Computed values

thallium(I) acetylacetonate (C<sub>5</sub>H<sub>7</sub>O<sub>2</sub>Tl) (space group #45); r2SCAN+rVV10; first-neighbor distance r(H–C): 1.08 Å; first-neighbor distance r(C–O): 1.26 Å; first-neighbor distance r(Tl–O): 2.52 Å
Ga<sub>8</sub>Pt<sub>3</sub>Ba<sub>3</sub> (space group #71); r2SCAN; average partial charge on barium by Bader partitioning: 1.25 e; average partial charge on platinum by Bader partitioning: -1.20 e; average partial charge on gallium by Bader partitioning: -0.02 e
Tc<sub>2</sub>LiBr<sub>8</sub> (space group #1); r2SCAN+rVV10 shifted to the HSE06 gap; calculated absorption onset relative to the band gap: 0.00 eV; direct absorption edge (α = 10 μm⁻¹): 1.30 eV; direct optical absorption coefficient α at λ = 589 nm: 1.9 per μm; ideal solar cell efficiency η (thickness L = 0.5 μm, direct absorption): 30.0 %
Pt<sub>4</sub>Ni<sub>3</sub>Nb (space group #139); r2SCAN; first-neighbor distance r(Ni–Pt): 2.62 Å; first-neighbor distance r(Nb–Pt): 2.70 Å
KZnSb (space group P-6m2); r2SCAN+rVV10; V<sub>zz</sub>(K): -0.95 ×10²¹ V/m²; (V<sub>xx</sub> − V<sub>yy</sub>)/V<sub>zz</sub> at the K site: 0.00; absolute value of eQV_zz/h at the potassium nucleus: 1.39 MHz; highest zero-field quadrupole resonance frequency of the K nuclei: 0.696 MHz; V<sub>zz</sub>(Zn): 11.2 ×10²¹ V/m²; (V<sub>xx</sub> − V<sub>yy</sub>)/V<sub>zz</sub> at the Zn site: 0.00
AuLa<sub>5</sub>Ge<sub>2</sub> (space group #140); r2SCAN; E<sub>f</sub>: -0.74 eV per atom
PdGeBi (space group #12); r2SCAN; total DOS at the Fermi energy calculated with SOC: 0.36 per eV per atom
InGdTeSe (space group #160); r2SCAN+rVV10 shifted to the HSE06 gap; ordinary index n<sub>o</sub> at 589 nm (E ⊥ c): 3.71; RI at 589 nm (along c): 4.00
IrMn<sub>2</sub>S<sub>6</sub> (space group #2); r2SCAN+rVV10; occupation n_3d per Mn atom: 5.3; centroid of the occupied Mn 3d PDOS (E<sub>VBM</sub> = 0): -3.61 eV; occupation n_5d per Ir atom: 7.3; centroid of the occupied Ir 5d PDOS (E<sub>VBM</sub> = 0): -3.76 eV; occupation n_3p per S atom: 4.5; centroid of the occupied S 3p PDOS (E<sub>VBM</sub> = 0): -3.53 eV
TiHf<sub>5</sub> (space group #189); r2SCAN; E<sub>f</sub>: 0.02 eV per atom
PuNiBa<sub>2</sub>O<sub>6</sub> (space group #225); r2SCAN+U; cell volume per atom: 14.2 Å³/atom
Mg(H2SO4)2(HSO4)2 (space group P21/c); r2SCAN + SOC; spin-orbit-induced spin splitting in the valence band: 0.00 meV; valence-band spin-splitting coefficient α: 0.00 eV Å; conduction-band spin splitting Δ<sub>c</sub>: 0.00 meV; conduction-band spin-splitting coefficient α: 0.00 eV Å